Computed values

According to r2SCAN+rVV10, β-Si$_{3}$N$_{4}$(0001) with 6.0 OH and 6.0 NH per nm², after replacing 2.0 OH per nm² by Cl (A = 1.50 nm² per surface cell) (remark: the starting surface has a lower form) has a number of back bonds broken in the simulation cell of 0.0.
At the r2SCAN+rVV10 level, hydroxylated monoclinic HfO$_{2}$(001) with 7.6×10¹⁴ bridging OH/cm², after adsorbing 1.9×10¹⁴ HCl/cm² (A = 1.05 nm² per surface cell) shows a number of back bonds broken in the simulation cell of 0.0.
At the r2SCAN+rVV10 level, Si(100)-(2×1):H (one H on each dimer atom) with 6.8 H per nm² replaced by F (A = 1.18 nm² per surface cell) shows a number of back bonds broken in the simulation cell of 0.0.
At the r2SCAN+rVV10 level, a rearranged configuration of a-SiO$_{2}$ with surface OH after HF adsorption at 4.1 molecules/nm² (A = 1.45 nm² per surface cell) (remark: a rebuilt layer, which a real surface needn't reach; one patch of a glass that a learned potential made) shows a number of back bonds broken in the simulation cell of 7.